First-principles data

r2SCAN+U run on BiCrTiO₆ (P4₂nm, No. 102) finished: ratio of bulk to shear moduli (K/G) = 2.11, longitudinal acoustic velocity = 7.01 km s⁻¹, transverse acoustic velocity = 3.78 km s⁻¹, average sound speed v_avg = 4.22 km s⁻¹, ΘD = 559 K, minimum lattice thermal conductivity = 1.6 W m⁻¹ K⁻¹
r2SCAN run on Zr₄N₃ (C2/m, No. 12) (remark: metallic, and in good metals electrons carry most of the heat) finished: ratio of bulk to shear moduli (K/G) = 1.89, longitudinal acoustic velocity = 7.16 km s⁻¹, transverse acoustic velocity = 3.99 km s⁻¹, average sound speed v_avg = 4.44 km s⁻¹, ΘD = 551 K, minimum lattice thermal conductivity = 1.5 W m⁻¹ K⁻¹
r2SCAN run on Zr₂Ti₃Rh (R-3m, No. 166) (remark: metallic, and in good metals electrons carry most of the heat) finished: ratio of bulk to shear moduli (K/G) = 2.57, longitudinal acoustic velocity = 5.56 km s⁻¹, transverse acoustic velocity = 2.81 km s⁻¹, average sound speed v_avg = 3.15 km s⁻¹, ΘD = 356 K, minimum lattice thermal conductivity = 0.90 W m⁻¹ K⁻¹
r2SCAN run on half-Heusler ErAuSn finished: ratio of bulk to shear moduli (K/G) = 1.92, longitudinal acoustic velocity = 3.81 km s⁻¹, transverse acoustic velocity = 2.11 km s⁻¹, average sound speed v_avg = 2.35 km s⁻¹, ΘD = 242 K, minimum lattice thermal conductivity = 0.53 W m⁻¹ K⁻¹
r2SCAN run on TlPrMo2O8 (P4/nnc) finished: ratio of bulk to shear moduli (K/G) = 1.86, longitudinal acoustic velocity = 3.91 km s⁻¹, transverse acoustic velocity = 2.19 km s⁻¹, average sound speed v_avg = 2.44 km s⁻¹, ΘD = 288 K, minimum lattice thermal conductivity = 0.73 W m⁻¹ K⁻¹
r2SCAN run on V₂Ni₃Pd (Pmm2, No. 25) (remark: metallic, and in good metals electrons carry most of the heat) finished: ratio of bulk to shear moduli (K/G) = 2.98, longitudinal acoustic velocity = 5.89 km s⁻¹, transverse acoustic velocity = 2.84 km s⁻¹, average sound speed v_avg = 3.19 km s⁻¹, ΘD = 416 K, minimum lattice thermal conductivity = 1.2 W m⁻¹ K⁻¹
r2SCAN run on ScTa3Mn8 (Cm) (remark: metallic, and in good metals electrons carry most of the heat) finished: ratio of bulk to shear moduli (K/G) = 1.00, longitudinal acoustic velocity = 4.77 km s⁻¹, transverse acoustic velocity = 3.13 km s⁻¹, average sound speed v_avg = 3.42 km s⁻¹, ΘD = 416 K, minimum lattice thermal conductivity = 1.0 W m⁻¹ K⁻¹
r2SCAN run on Sc₃Mn₃Al₇Si₅ (P6₃/mmc, No. 194) (remark: metallic, and in good metals electrons carry most of the heat) finished: ratio of bulk to shear moduli (K/G) = 1.14, longitudinal acoustic velocity = 8.32 km s⁻¹, transverse acoustic velocity = 5.29 km s⁻¹, average sound speed v_avg = 5.82 km s⁻¹, ΘD = 707 K, minimum lattice thermal conductivity = 1.8 W m⁻¹ K⁻¹
r2SCAN run on Y₂IrPd (Fm-3m, No. 225) (remark: metallic, and in good metals electrons carry most of the heat) finished: ratio of bulk to shear moduli (K/G) = 2.87, longitudinal acoustic velocity = 4.24 km s⁻¹, transverse acoustic velocity = 2.07 km s⁻¹, average sound speed v_avg = 2.32 km s⁻¹, ΘD = 253 K, minimum lattice thermal conductivity = 0.62 W m⁻¹ K⁻¹
r2SCAN run on LaCo₂ (R3m, No. 160) (remark: metallic, and in good metals electrons carry most of the heat) finished: ratio of bulk to shear moduli (K/G) = 2.54, longitudinal acoustic velocity = 3.73 km s⁻¹, transverse acoustic velocity = 1.89 km s⁻¹, average sound speed v_avg = 2.12 km s⁻¹, ΘD = 247 K, minimum lattice thermal conductivity = 0.64 W m⁻¹ K⁻¹
r2SCAN run on Sr₅GeSi₂ (I4/mcm, No. 140) (remark: metallic, and in good metals electrons carry most of the heat) finished: ratio of bulk to shear moduli (K/G) = 1.42, longitudinal acoustic velocity = 4.23 km s⁻¹, transverse acoustic velocity = 2.55 km s⁻¹, average sound speed v_avg = 2.81 km s⁻¹, ΘD = 263 K, minimum lattice thermal conductivity = 0.51 W m⁻¹ K⁻¹
r2SCAN run on YInTeO₆ (P-31c, No. 163) finished: ratio of bulk to shear moduli (K/G) = 2.08, longitudinal acoustic velocity = 6.38 km s⁻¹, transverse acoustic velocity = 3.45 km s⁻¹, average sound speed v_avg = 3.85 km s⁻¹, ΘD = 486 K, minimum lattice thermal conductivity = 1.3 W m⁻¹ K⁻¹